Calculated properties

| Crystal | Symmetry | Case | Functional | Remark | Result |
|---|---|---|---|---|---|
| alpha-aluminum oxide | - | missing O atom neighboring a substitutional La impurity at the Al site, spin state with total moment 0 μB for defect charge +2 and 1 μB for defect charge +1, metastable form of the defect at charge +1 | HISS | this method missed its lab check | charge-state transition level (+2/+1) referenced to the VBM 5.02 eV; charge-state transition level (+2/+1) under the CBM 4.42 eV |
| Cs adsorbed on free-standing single-layer h-BN | - | - | dielectric-dependent range-separated hybrid r2SCAN | the electrons may not be bound; such values missed their lab check | charge-state transition level (+1/0) referenced to the VBM 4.83 eV; ε(+1/0) vs. vacuum -3.01 eV |
| ordered GeSe0.75S0.25 | No. 2 | W in an interstitial position, chemically ordered alloy | DD-RSH-CAM | a lower state may be missing; spin-orbit coupling matters here, and is left out; less sure for a partly filled d or f shell; a charge may not be stable; this method missed its lab check | charge-state transition level (+4/+3) referenced to the VBM 0.20 eV; charge-state transition level (+4/+3) under the CBM 1.21 eV; charge-state transition level (+3/+2) referenced to the VBM 0.46 eV; charge-state transition level (+3/+2) under the CBM 0.95 eV; charge-state transition level (+2/+1) referenced to the VBM 0.62 eV; charge-state transition level (+2/+1) under the CBM 0.79 eV |
| a-Ga-Zn-O (Ga:Zn = 1:2) containing an O_i defect | - | site hosting a peroxide anion at net defect charge 0, cation–O distances 1.86 Å (Ga) and 2.09 Å (Zn) for one atom, 1.91 and 2.12 Å (both Zn) for the other | DFT-r2SCAN | a learned potential made the glass; not checked against measurements, and a related check on crystals missed; one site in one model | charge-state transition level (0/-2) referenced to the VBM 0.38 eV |
| zirconium substituting for molybdenum next to one hydrogen adatom in free-standing monolayer 2H-MoSe2 | - | - | r2SCAN+rVV10 | depends on the cell's size; the same atoms are lower as another defect; such values missed their lab check | charge-state transition level (+1/0) referenced to the VBM -0.26 eV; charge-state transition level (+1/0) under the CBM 1.83 eV; ε(+1/0) vs. vacuum -5.84 eV |
| alpha-quartz silicon dioxide | - | substitutional Zr impurity at the Si site neighboring a substitutional Al impurity at the Si site, net magnetization 1 μB (q = 0), 0 μB (q = -1) | HISS | the pair isn't bound at some charges; this method missed its lab check | charge-state transition level (0/-1) referenced to the VBM 2.24 eV; charge-state transition level (0/-1) under the CBM 6.73 eV |
| wurtzite GaN | P63mc | As on N's site next to Ca on Ga's site, in its lowest form at each charge | DFT-HSE06 | not checked against measurements | charge-state transition level (+2/+1) referenced to the VBM 0.54 eV; linear pressure coefficient of ε(+2/+1) − E_VBM 5 meV/GPa; d[E_C − ε(+2/+1)]/dP 33 meV/GPa |
| Si adatom on freestanding monolayer 1T-SnS2 | - | - | DFT-HSE06 | the adatom has sunk in, nearly as a split interstitial; the same atoms are lower as another defect; such values missed their lab check | charge-state transition level (-1/-2) referenced to the VBM 2.89 eV; charge-state transition level (-1/-2) under the CBM -0.37 eV; ε(-1/-2) vs. vacuum -4.55 eV |
| alpha-quartz germania | - | Si in an interstitial position | DFT-HSE06 | a lower state may be missing; a charge may not be stable; the host's gap may be too narrow; the guest may have taken a host atom's site; this method missed its lab check | charge-state transition level (+4/+3) referenced to the VBM 1.27 eV; charge-state transition level (+4/+3) under the CBM 4.31 eV; charge-state transition level (+3/+2) referenced to the VBM 1.39 eV; charge-state transition level (+3/+2) under the CBM 4.19 eV |
| rock salt lead(II) selenide | - | substitutional La impurity at the Pb site | DD-RSH-CAM + a hydrogenic model with r2SCAN's band mass | spin-orbit coupling matters here, and is left out; less sure for a partly filled d or f shell; this method missed its lab check | charge-state transition level (+1/0) referenced to the VBM 0.54 eV; charge-state transition level (+1/0) under the CBM 0.00 eV |
| hafnon (hafnium orthosilicate) | - | substitutional Co impurity at the Hf site, net magnetization 6 μB (q = +1), 5 μB (q = 0) | DD-r2SCAN | the same atoms are lower as another defect; the spin is unsure | charge-state transition level (+1/0) referenced to the VBM 1.13 eV; charge-state transition level (+1/0) under the CBM 7.45 eV |
| B-tantala | - | substitutional Pd impurity at the Ta site | r2SCAN with HSE06 band edges | less sure for a partly filled d or f shell; the host's gap is unsure | charge-state transition level (+1/0) referenced to the VBM 0.91 eV; charge-state transition level (+1/0) under the CBM 3.83 eV; charge-state transition level (0/-1) referenced to the VBM 1.30 eV; charge-state transition level (0/-1) under the CBM 3.44 eV; charge-state transition level (-1/-2) referenced to the VBM 2.71 eV; charge-state transition level (-1/-2) under the CBM 2.03 eV |